## Ba2PbB6O12 (space group R-3, no. 148)
hybrid DFT (HSE06) results
theoretical lowest direct bandgap: 5.53 eV

## Na2HfCl6 (space group R-3, no. 148)
hybrid DFT (HSE06) results
theoretical band gap: 5.51 eV

## Sm3Cu4Si4 (space group Immm, no. 71)
DFT (r2SCAN) results
volume per atom: 17.5 A^3/atom

## type-B NiSi2/Si interface with Pt first and a doping concentration of 3 × 10²⁰ cm⁻³
PBEsol interface lineup with HSE06 bulk band edges including spin-orbit coupling results
energy barrier for electrons: 0.679 eV

## CdTeO4 (space group P21/c)
r²SCAN+rVV10 results
decomposition energy (negative if stable): -31 meV/atom

## crystal of GaAs with zinc doping of 10^19.18 per cm³, thermally annealed at 450 °C following 550 °C growth at anion share 0.5 under hydrogen at 10^−1 bar
VASP (PBEsol) results
log10 of the hole concentration in cm⁻³: 19.18
chemical-potential supersaturation: -0.447 eV

## PbZrSi2O8 (space group I-4m2, no. 119)
r²SCAN+rVV10 results
net spin moment: 0.00 Bohr magnetons per atom

## Tl3ICl2 (space group P4/mmm, no. 123)
r²SCAN+rVV10 results
net spin moment: 0.00 Bohr magnetons per atom

## RbPd2S2(100) surface (space group I4/mmm, no. 139)
DFT (r2SCAN) results
work function Φ: 4.24 eV

## La2Ti2O7 (space group Cmc21)
hybrid DFT (HSE06) results
theoretical band gap: 4.44 eV
expt.: La2Ti2O7 (P21): optical gap = 4.0 eV

## Ce4H(NH2)3N4 (space group Cm, no. 8)
DFT (r2SCAN) results
crystallographic density D_x: 5.53 g/cm3
decomposition energy (negative if stable): 29 meV/atom
cohesive energy of the solid: 4.59 eV/atom

## Al18Ga28In2N48 doped with germanium
HSE (32% exact exchange) results
energy relative to the unstrained binaries: 29 meV per cation

## TlPb2O2Cl3 (space group C2/m, no. 12)
r²SCAN+rVV10 results
min ω_opt(Γ): 48 1/cm
highest phonon frequency at Γ with the non-analytical term correction: 614 1/cm

## KNiAs (space group Pnma)
DFT (r2SCAN) results
volume per atom: 25.2 A^3/atom

## Na3NO4 (space group Pmn21)
DFT (r2SCAN) results
volume per atom: 12.4 A^3/atom

## Mg3NiPd2 (space group Cmmm)
DFT (r2SCAN) results
crystallographic density D_x: 6.32 g/cm3
decomposition energy (negative if stable): 36 meV/atom
cohesive energy of the solid: 3.49 eV/atom
N(E_F): 0.43 per eV per atom

## RbAu4Sn5(0001) surface (space group P6_3/mmc, no. 194)
DFT (r2SCAN) results
surface energy σ: 0.37 J m-2

## Pd3Ga7 (space group Im-3m, no. 229), spin polarisation off
DFT (r2SCAN) results
crystallographic density D_x: 7.92 g/cm3
cohesive energy of the solid: 3.64 eV/atom
N(E_F): 0.204 per eV per atom

## NaTi3P4 (space group R-3m, no. 166)
DFT (r2SCAN) results
net spin moment: 0.00 Bohr magnetons per atom

## HfO2: monoclinic HfO2 with 2 O added, in charge state −2, structure b8ed65
Our DFT code (PBEsol) results
energy difference ΔE with respect to the starting configuration: -0.26 eV

## CuGaCl4 (space group P-42c)
DD-r²SCANH with spin-orbit coupling results
theoretical band gap: 5.41 eV

## SmCoSi2 (space group Cmcm), (110) surface
RPBE results
remark: on (110), nearest to Si
E_a(N2(g) dissociative adsorption, RPBE): 1.21 eV
dissociation barrier of adsorbed N2 (RPBE): 1.61 eV
RPBE transition-state energy for N2 dissociation: 1.21 eV
dissociative chemisorption energy of N2 with fragments on neighbouring sites at the RPBE level: -0.07 eV

## LaDyNi4 (space group F-43m)
DFT (r2SCAN) results
remark: 4f moments left out
net spin moment: 0.00 Bohr magnetons per atom

## CuInSe2 containing 10^18 Li atoms/cm³, grown at 600 °C, anion richness 1 (0 = anion-poor, 1 = anion-rich) and copper share 0.7
VASP (PBEsol) results
log10 of the hole concentration in cm⁻³: 20.89
acceptor ionization energy: 0.0386 eV
log10(compensating charge concentration [cm^-3]): 20.02
chemical-potential supersaturation: -0.676 eV